## rutile GeO$_{2}$ (space group P4$_{2}$/mnm), $\mathrm{N_{O}}$ defect, 1 in 16
vdW-DF-cx results
remark: doubtful: it includes the strain energy of another functional's geometry
substitution energy: 3.9 eV

## ordered Mg$_{0.5}$Zn$_{0.5}$O (space group Cm), $\mathrm{Mn_{Mg}}$ defect (site 1 of 2), 1 in 9
r2SCAN meta-GGA results
remark: doubtful: two programs disagree under PBEsol
substitution energy: 2.1 eV

## Al3N2As (space group Cm), Te substituting for As, 1 in 5
r2SCAN meta-GGA results
remark: doubtful: it includes the strain energy of another functional's geometry
substitution energy: 1.5 eV

## GeBi$_{2}$Te$_{4}$ (space group R$\bar{3}$m), $\mathrm{As_{Te}}$ defect (6-fold site), 1 in 16
optB88-vdW results
remark: doubtful: it includes the strain energy of another functional's geometry
substitution energy: 1.1 eV

## ordered AlSe$_{0.75}$S$_{0.25}$ (space group P3m1), $\mathrm{Pb_{Al}}$ defect (site 2 of 4), under +3% of biaxial strain in the (0001) plane, 1 in 16
DFT-LDA results
remark: doubtful: it includes the strain energy of another functional's geometry
substitution energy: 1.8 eV

## Mg$_{6}$GaSb (space group Pmm2), $\mathrm{Sn_{Sb}}$ defect, 1 in 4
DFT (PBEsol) results
substitution energy: 0.0 eV

## ordered In$_{0.5}$Ga$_{1.5}$O$_{3}$ (space group R3), $\mathrm{Ge_{Ga}}$ defect (site 1 of 3), 1 in 12
revPBE results
remark: doubtful: it includes the strain energy of another functional's geometry
substitution energy: 1.6 eV

## Mg$_{3}$Zn$_{3}$S$_{5}$Se (space group P3m1), $\mathrm{Au_{Zn}}$ defect (site 3 of 3), 1 in 9
PET-MAD-S 1.6+D3(BJ) (machine-learned potential) results
substitution energy: 2.8 eV

## HfZr$_{2}$N$_{3}$ (space group Pmmn), $\mathrm{Ti_{Hf}}$ defect, 1 in 4
PET-OMat-S (machine-learned potential) results
substitution energy: 0.3 eV

## Sn$_{2}$SiGe$_{3}$ (space group P3m1), $\mathrm{In_{Sn}}$ defect (next to 4 Sn), 1 in 12
MACE-MPA-0 (machine-learned potential) results
substitution energy: 0.1 eV

## CuCo$_{2}$S$_{4}$ (space group I4$_{1}$/amd), $\mathrm{Ag_{Cu}}$ defect, 1 in 4
DFT (PBEsol) results
substitution energy: 0.8 eV

## anti-La2O3-type Mg$_{3}$Sb$_{2}$, $\mathrm{Li_{Mg}}$ defect (7-fold site), 1 in 27
PBEsol+D3(BJ)-ATM results
substitution energy: 0.0 eV